Compound & Space group & System & Theory & Result & measured \\
\hline
Ba3GeO4 & No. 31 & - & a calculation of effective masses (r2SCAN on HSE06's structure, without spin-orbit coupling) & electron density-of-states effective mass 2.10 m_0; valence-band DOS effective mass 1.78 m_0; mean hole effective mass mh* 1.06 m_0; minimum interband spacing to the next-higher band over near-edge electron states 0.00 eV; effective electron mass mn* in the direction of lowest mass 0.81 m_0; m*e along the heaviest axis 1.91 m_0 & - \\
Mg2NTe & No. 194 & (0001) surface plane & r2SCAN meta-GGA & work function Φ 6.0 eV & - \\
Sr3InAs3 & No. 62 & (100) surface plane & r2SCAN+rVV10 & surface energy per unit area 0.6 J m-2 & - \\
anatase-type SnO2 & No. 141 & - & G0W0 with spin-orbit coupling & theoretical energy band gap 3.9 eV & SnO2 (phase not stated): band gap 3.5 eV (before swift heavy ion irradiation) \\